Crystal; Space group; Method; Result
Ta2Y2GeSi; P4mm; r2SCAN; "elastic tensor component C11 173 GPa; elastic tensor component C12 129 GPa; elastic tensor component C13 57.0 GPa; elastic tensor component C33 189 GPa; elastic tensor component C44 72.5 GPa; elastic tensor component C66 120 GPa"
anti-ReO3 copper(I) nitride; -; r2SCAN; "elastic tensor component C11 268 GPa; elastic tensor component C12 59.8 GPa; elastic tensor component C44 19.6 GPa"
Zr2PrF11; Ibam; r2SCAN; "elastic tensor component C11 194 GPa; elastic tensor component C12 68.9 GPa; elastic tensor component C13 50.6 GPa; elastic tensor component C22 162 GPa; elastic tensor component C23 68.6 GPa; elastic tensor component C33 99.5 GPa"
C10H9CdNO8; P-1; r²SCAN+rVV10; "elastic tensor component C45 2.6 GPa; elastic tensor component C46 -1.8 GPa; elastic tensor component C56 -0.6 GPa"
MnLaO4; P2_1/c; r²SCAN+U; "elastic tensor component C44 37.2 GPa; elastic tensor component C55 29.6 GPa; elastic tensor component C66 33.6 GPa; elastic tensor component C15 1.4 GPa; elastic tensor component C25 -10.8 GPa; elastic tensor component C35 -5.0 GPa"
La2ScHfAs4; P2/m; r2SCAN; "elastic tensor component C44 71.7 GPa; elastic tensor component C55 71.1 GPa; elastic tensor component C66 54.0 GPa; elastic tensor component C15 -22.5 GPa; elastic tensor component C25 22.3 GPa; elastic tensor component C35 -0.6 GPa"
AlGa2Mo12Si; Pmmm; r2SCAN; "elastic tensor component C44 115 GPa; elastic tensor component C55 115 GPa; elastic tensor component C66 115 GPa"
Ba3Al2Sn2; Immm; r2SCAN; "elastic tensor component C11 79.7 GPa; elastic tensor component C12 14.8 GPa; elastic tensor component C13 17.2 GPa; elastic tensor component C22 58.6 GPa; elastic tensor component C23 19.2 GPa; elastic tensor component C33 61.6 GPa"
Ni3TiSc2; Immm; r2SCAN; "elastic tensor component C44 78.5 GPa; elastic tensor component C55 26.0 GPa; elastic tensor component C66 58.8 GPa"
Ga2Rh2Sr; Fddd; r2SCAN; "elastic tensor component C44 34.8 GPa; elastic tensor component C55 39.2 GPa; elastic tensor component C66 30.3 GPa"
SnZr4C3; P6_3/mmc; r2SCAN; "elastic tensor component C11 343 GPa; elastic tensor component C12 86.9 GPa; elastic tensor component C13 92.2 GPa; elastic tensor component C33 306 GPa; elastic tensor component C44 114 GPa"
La4SbAsTe2; P2/m; r²SCAN+rVV10; elastic tensor component C46 22.7 GPa
PS2; P2_1; r²SCAN+rVV10; "elastic tensor component C11 29.1 GPa; elastic tensor component C12 0.5 GPa; elastic tensor component C13 14.3 GPa; elastic tensor component C22 35.3 GPa; elastic tensor component C23 5.4 GPa; elastic tensor component C33 28.9 GPa"
C7H6N4NiS2; P21/c; r²SCAN+rVV10; "elastic tensor component C11 66.2 GPa; elastic tensor component C12 12.9 GPa; elastic tensor component C13 3.6 GPa; elastic tensor component C22 49.4 GPa; elastic tensor component C23 7.5 GPa; elastic tensor component C33 22.7 GPa"
CuPd4Sb; Cmmm; r2SCAN; "elastic tensor component C44 80.1 GPa; elastic tensor component C55 2.9 GPa; elastic tensor component C66 75.5 GPa"
Fe8Ti3Sc; R3m; r2SCAN; "elastic tensor component C11 259 GPa; elastic tensor component C12 81.3 GPa; elastic tensor component C13 71.2 GPa; elastic tensor component C33 269 GPa; elastic tensor component C44 79.0 GPa; elastic tensor component C14 -14.1 GPa"
C9H7ClN2S2; P2_1; r²SCAN+rVV10; "elastic tensor component C11 17.6 GPa; elastic tensor component C12 9.8 GPa; elastic tensor component C13 3.2 GPa; elastic tensor component C22 20.7 GPa; elastic tensor component C23 4.9 GPa; elastic tensor component C33 22.0 GPa"
copper(II) sulfate; C2/c; r2SCAN; "elastic tensor component C11 95.7 GPa; elastic tensor component C12 24.2 GPa; elastic tensor component C13 12.4 GPa; elastic tensor component C22 30.9 GPa; elastic tensor component C23 16.6 GPa; elastic tensor component C33 59.6 GPa"
Y6P3SeS2; C2/m; r2SCAN; elastic tensor component C46 -9.6 GPa
MgRh2Ir; Cmmm; r2SCAN; "elastic tensor component C11 381 GPa; elastic tensor component C12 203 GPa; elastic tensor component C13 83.6 GPa; elastic tensor component C22 321 GPa; elastic tensor component C23 162 GPa; elastic tensor component C33 449 GPa"
Ca2ZrVO6; C2/m; r²SCAN+U; "elastic tensor component C44 85.1 GPa; elastic tensor component C55 110 GPa; elastic tensor component C66 66.7 GPa; elastic tensor component C15 19.8 GPa; elastic tensor component C25 -18.3 GPa; elastic tensor component C35 -19.4 GPa"
C9H12BIO5; P-1; r²SCAN+rVV10; "elastic tensor component C11 29.3 GPa; elastic tensor component C12 8.8 GPa; elastic tensor component C13 9.8 GPa; elastic tensor component C22 24.0 GPa; elastic tensor component C23 14.8 GPa; elastic tensor component C33 30.0 GPa"
AsTeSe2; P1; r²SCAN+rVV10; "elastic tensor component C11 10.3 GPa; elastic tensor component C12 7.5 GPa; elastic tensor component C13 3.4 GPa; elastic tensor component C22 30.1 GPa; elastic tensor component C23 10.1 GPa; elastic tensor component C33 14.2 GPa"
Al3Pd12Ta; P4/mmm; r2SCAN; "elastic tensor component C11 244 GPa; elastic tensor component C12 167 GPa; elastic tensor component C13 159 GPa; elastic tensor component C33 236 GPa; elastic tensor component C44 101 GPa; elastic tensor component C66 103 GPa"
FeDyB4; Pbam; r2SCAN; "elastic tensor component C11 519 GPa; elastic tensor component C12 71.2 GPa; elastic tensor component C13 68.4 GPa; elastic tensor component C22 506 GPa; elastic tensor component C23 72.3 GPa; elastic tensor component C33 365 GPa"
C12H8Cu2N4S3; P2/c; r²SCAN+rVV10; elastic tensor component C46 -0.6 GPa
SnIn7Mg4; P-1; r2SCAN; "elastic tensor component C44 10.5 GPa; elastic tensor component C55 13.1 GPa; elastic tensor component C66 11.5 GPa; elastic tensor component C14 1.6 GPa; elastic tensor component C15 0.1 GPa; elastic tensor component C16 -0.1 GPa"
ZnInGaTeSe3; P1; r²SCAN+rVV10; "elastic tensor component C24 -4.4 GPa; elastic tensor component C25 -0.2 GPa; elastic tensor component C26 1.9 GPa; elastic tensor component C34 -3.6 GPa; elastic tensor component C35 -3.6 GPa; elastic tensor component C36 -0.6 GPa"
AgHfGe2; P4/nmm; r2SCAN; "elastic tensor component C11 195 GPa; elastic tensor component C12 107 GPa; elastic tensor component C13 82.0 GPa; elastic tensor component C33 158 GPa; elastic tensor component C44 65.3 GPa; elastic tensor component C66 95.8 GPa"
C6H9NO5S; P21; r²SCAN+rVV10; "elastic tensor component C11 33.0 GPa; elastic tensor component C12 11.8 GPa; elastic tensor component C13 11.2 GPa; elastic tensor component C22 24.6 GPa; elastic tensor component C23 26.1 GPa; elastic tensor component C33 69.0 GPa"
Hg3AsO4; P21/c; r2SCAN; "elastic tensor component C44 39.5 GPa; elastic tensor component C55 12.3 GPa; elastic tensor component C66 12.5 GPa; elastic tensor component C15 -2.9 GPa; elastic tensor component C25 -1.1 GPa; elastic tensor component C35 0.0 GPa"
Ti3C2; Fddd; r2SCAN; "elastic tensor component C44 139 GPa; elastic tensor component C55 118 GPa; elastic tensor component C66 142 GPa"